DFT results

Fe₆Co₂Sn (R3̄, No. 148) by r2SCAN -> computed band gap 0.00 eV
Mg6NbO8 (Cmmm) by r2SCAN -> volume 10.3 Å³/atom
GaAl₃Se₆ (P6, No. 168) by r2SCAN -> formation energy -0.89 eV/atom
ReRuOsB₆ (P3̄m1, No. 164) by r2SCAN -> volume 9.0 Å³/atom